Simulation summary

in-plane V_Te–V_Te complex in freestanding single-layer GaTe; r²SCAN+rVV10 (remark: depends on the cell's size; not checked against measurements); binding energy of the complex (neutral defects, positive = bound) 0.46 eV
W-site Hf paired with a neighbouring S vacancy in free-standing ML 2H-WS2; HSE06 (remark: not checked against measurements); binding energy of the complex (neutral defects, positive = bound) 0.21 eV
N substituting for Te beside an empty Te site in the other Te sublayer of an unsupported 2H-MoTe2 monolayer; r²SCAN+rVV10 (remark: not checked against measurements); binding energy of the complex (neutral defects, positive = bound) 1.37 eV
PdAl (space group P213), palladium–aluminum divacancy; RPBE (remark: not checked against measurements); binding energy of the complex (Al vacancy and Pd vacancy, positive = bound) 0.20 eV
pentatungsten trisilicide (space group I4/mcm), W_Si-V_Si pair; RPBE (remark: not checked against measurements); binding energy of the complex (Si vacancy and W on Si's site, positive = bound) 0.00 eV
copper dialuminide (space group I4/mcm), copper–aluminum divacancy; r²SCAN (remark: not checked against measurements); binding energy of the complex (Al vacancy and Cu vacancy, positive = bound) 0.06 eV
Mo3Al (space group Pm-3n), Mo-Al divacancy; PBEsol (remark: not checked against measurements); binding energy of the complex (Al vacancy and Mo vacancy, positive = bound) -0.05 eV
nickel monoaluminide (space group Pm-3m), Al_Ni-V_Ni pair; RPBE (remark: not checked against measurements); binding energy of the complex (Ni vacancy and Al on Ni's site, positive = bound) 0.07 eV
diplatinum silicide (space group I4/mmm), platinum–silicon divacancy; RPBE (remark: not checked against measurements); binding energy of the complex (Si vacancy and Pt vacancy, positive = bound) 0.03 eV
cobalt monosilicide (space group P213), Co_Si-V_Si pair; PBEsol (remark: not checked against measurements; uses lower magnetic states in which it wasn't relaxed); binding energy of the complex (Si vacancy and Co on Si's site, positive = bound) 0.07 eV
Os2Al3 (space group I4/mmm), Os_Al-V_Al pair; PBEsol (remark: not checked against measurements; its lowest form is Os vacancy plus 2 × Os on Al's site; uses lower magnetic states in which it wasn't relaxed); binding energy of the complex (Os vacancy and 2 × Os on Al's site, positive = bound) 1.68 eV
a vacancy of W beside a vacancy of Se in free-standing monolayer 2H-WSe2; HSE06 (remark: not checked against measurements); binding energy of the complex (neutral defects, positive = bound) 2.16 eV
V_S–P_S vacancy–substitution complex, coplanar, in isolated monolayer 2H-MoS2; rev-vdW-DF2 (remark: not checked against measurements); binding energy of the complex (neutral defects, positive = bound) 0.13 eV
B on N's site beside a vacancy of N in free-standing monolayer h-BN; HSE06 (remark: depends on the cell's size; not checked against measurements); binding energy of the complex (neutral defects, positive = bound) 2.03 eV
trimolybdenum silicide (space group Pm-3n), molybdenum–silicon divacancy; PBEsol (remark: not checked against measurements); binding energy of the complex (Si vacancy and Mo vacancy, positive = bound) -0.13 eV
Al5Mo (space group R-3c), Al-Mo divacancy; RPBE (remark: not checked against measurements); binding energy of the complex (Al vacancy and Mo vacancy, positive = bound) 0.06 eV
niobium disilicide (space group P6222), niobium–silicon divacancy; RPBE (remark: not checked against measurements); binding energy of the complex (Si vacancy and Nb vacancy, positive = bound) 0.17 eV
vacancy of Se beside a vacancy of Se across the layer in free-standing monolayer SnSe (puckered); rev-vdW-DF2 (remark: depends on the cell's size; not checked against measurements); binding energy of the complex (neutral defects, positive = bound) 0.15 eV
Sb on Sn's site beside a vacancy of S in free-standing monolayer 1T-SnS2; r²SCAN+rVV10 (remark: not checked against measurements); binding energy of the complex (neutral defects, positive = bound) 0.80 eV
OsAl (space group Pm-3m), Al_Os-V_Os pair; RPBE (remark: not checked against measurements; uses lower magnetic states in which it wasn't relaxed); binding energy of the complex (Os vacancy and Al on Os's site, positive = bound) 0.16 eV
V_Se–V_Se (adjacent, same plane) in free-standing 1T-HfSe2 monolayer; HSE06 (remark: depends on the cell's size; not checked against measurements); binding energy of the complex (neutral defects, positive = bound) -0.28 eV
HfAl (space group Cmcm), Al_Hf-V_Hf pair; PBEsol (remark: not checked against measurements; its lowest form is Al vacancy plus 2 × Al on Hf's site); binding energy of the complex (Al vacancy and 2 × Al on Hf's site, positive = bound) 0.82 eV
Ni2Al3 (space group P-3m1), nickel–aluminum divacancy; PBEsol (remark: not checked against measurements); binding energy of the complex (Al vacancy and Ni vacancy, positive = bound) 0.60 eV
Al8Mo3 (space group C2/m), Mo_Al-V_Al pair, unit cell angle β = 101°; r²SCAN (remark: not checked against measurements; uses lower magnetic states in which it wasn't relaxed); binding energy of the complex (Al vacancy and Mo on Al's site, positive = bound) 1.32 eV
Al2Ca (space group Fd-3m), aluminum–calcium divacancy; r²SCAN (remark: not checked against measurements); binding energy of the complex (Al vacancy and Ca vacancy, positive = bound) 0.24 eV
rhodium silicide (space group P213), rhodium–silicon divacancy; RPBE (remark: not checked against measurements); binding energy of the complex (Si vacancy and Rh vacancy, positive = bound) 0.16 eV
V_S–V_S (adjacent, same plane) in free-standing 1T-ZrS2 monolayer; HSE06 (remark: depends on the cell's size; not checked against measurements); binding energy of the complex (neutral defects, positive = bound) -0.13 eV
ruthenium aluminide (space group Pm-3m), ruthenium–aluminum divacancy; PBEsol (remark: not checked against measurements; its lowest form is 2 × Ru vacancy plus Ru on Al's site; uses lower magnetic states in which it wasn't relaxed); binding energy of the complex (2 × Ru vacancy and Ru on Al's site, positive = bound) 0.49 eV
pentatitanium trisilicide (space group P63/mcm), Ti_Si-V_Si pair; PBEsol (remark: not checked against measurements); binding energy of the complex (Si vacancy and Ti on Si's site, positive = bound) 0.31 eV
purple gold (space group Fm-3m), Au_Al-V_Al pair; RPBE (remark: not checked against measurements); binding energy of the complex (Al vacancy and Au on Al's site, positive = bound) 0.04 eV
Al2La (space group Fd-3m), La_Al-V_Al pair; r²SCAN (remark: not checked against measurements); binding energy of the complex (Al vacancy and La on Al's site, positive = bound) 0.81 eV
in-plane V_Se–V_Se complex in freestanding single-layer InSe; rev-vdW-DF2 (remark: not checked against measurements); binding energy of the complex (neutral defects, positive = bound) 0.02 eV